## CsKAg2Te2 (P-3m1)
HSE results
theoretical band-gap energy: 1.3 eV

## La3FeBi (R3m)
PBEsol+DMFT results
theoretical band-gap energy: 0.0 eV